Computed values

r²SCAN+rVV10 predicts that TlGdTe₂ (R-3m, #166) has a magnetization M of 0.00 μ_B/atom.

r²SCAN+rVV10 gives La₂MnScSe₆ (P2₁/c, #14) a shear modulus μ of 28.7 GPa, a Young's modulus E of 75.2 GPa, a Poisson's coefficient ν of 0.31, a D_calc of 5.73 g/cm³, a hydrostatic bulk modulus of 64.2 GPa and an elastic anisotropy index Aᵁ of 0.44.

r2SCAN predicts that monoclinic gadolinium oxide (C2/m, #12) has an elastic constant C11 of 185 GPa, an elastic constant C12 of 126 GPa, an elastic constant C13 of 83.9 GPa, an elastic constant C22 of 258 GPa, an elastic constant C23 of 96.8 GPa and an elastic constant C33 of 282 GPa.

r2SCAN gives Mg₅Rh₆Sn (Cmmm, #65) a cell volume per atom of 15.0 Å³/atom.